First-principles data

reaction Zr(CH3)Cp2* → ZrCp2* + CH3* on Si-terminated ZrSi2(021) (axes c < a < b) / rev-vdW-DF2 / r(Zr···C) of the scissile bond in the transition structure: 3.30 Å / TS imaginary mode frequency with a frozen slab (absolute value): 155 cm⁻¹ / net Bader charge of the adsorbate at the transition state: 0.14 e / ZPE correction to the forward barrier: 0.00 eV